Formula & Space group & System & Functional & Result \\
\hline
Y$_{2}$PtTe & No. 160 & - & r²SCAN+SOC & volume 27 Å³ per atom \\
Sn$_{2}$Cd$_{3}$SeTe$_{4}$ & No. 166 & with the lattice vectors of Sn$_{2}$Ge$_{3}$SeTe$_{4}$ & r²SCAN+rVV10 & lowest optical phonon frequency at Γ (imaginary shown as negative) 31.18 cm-1 \\
HfPtS2Se2 & P-3m1 & - & optB88-vdW & formation enthalpy -1.1 eV per atom \\
RbK2ReO4 & I-4 & - & r2SCAN & lowest optical phonon frequency at Γ (imaginary shown as negative) 79.86 cm-1; average ε$_{∞}$ 2.942; directionally averaged long-wavelength refractive index 1.715; birefringence (n$_{e}$ − n$_{o}$) -0.071 \\